First-principles data

Within PBEsol, cubic MnFe₂In (Fm3̄m, No. 225) is found to have a lowest optical-branch frequency at the BZ center (negative for an imaginary mode) of 204.9 cm-1. Within PBEsol, tetragonal TiRh₂Ga (I4/mmm, No. 139) is found to have a lowest optical-branch frequency at the BZ center (negative for an imaginary mode) of 148.1 cm-1, an ab-plane electron-phonon resistivity at 300 K of 107.2 uOhm cm, a c-axis ρe-ph at 300 K of 8.474 uOhm cm, an electron-phonon coupling constant λ of 0.319 and a mean free path of electrons at 300 K of 10.65 nm. trigonal Ba₃Ag₂Cd₂As₄ (P3̄m1, No. 164) (fixed Ba₃Au₂Cd₂As₄ cell) was studied in PBEsol, where its lowest optical-branch frequency at the BZ center (negative for an imaginary mode) equals 33.55 cm-1. tetragonal AgCu₂AsTe₄ (I4̄2m, No. 121) was studied in MACE-MPA-0 (machine-learned potential), where its lowest optical-branch frequency at the BZ center (negative for an imaginary mode) equals 37.46 cm-1. Within r²SCAN, monoclinic CaPtAs₂O₈ (C2/m, No. 12) (-1% (001) biaxial strain) is found to have a lowest optical-branch frequency at the BZ center (negative for an imaginary mode) of 37.29 cm-1, a mean electronic dielectric constant ε∞ of 3.957 and a mean long-wavelength refractive index of 1.989. Within r²SCAN, K4SiGeP4 (I222) (-1% uniaxial strain along [001]) is found to have a lowest optical-branch frequency at the BZ center (negative for an imaginary mode) of 79.54 cm-1, a mean electronic dielectric constant ε∞ of 5.188 and a mean long-wavelength refractive index of 2.278. orthorhombic CsRb₃Fe₂O₄ (Amm2, No. 38) was studied in SevenNet-l3i5 (machine-learned potential), where its lowest optical-branch frequency at the BZ center (negative for an imaginary mode) equals 42.78 cm-1. Within r²SCAN, trigonal CaCo₂O₆ (P3̄1m, No. 162) (+2.25% uniaxial deformation along [112̄0]) (remark: doubtful: the cells may differ in a second way, such as a distortion that only some of them made, so their differences needn't come from the stated change) is found to have a lowest optical-branch frequency at the BZ center (negative for an imaginary mode) of -288.2 cm-1.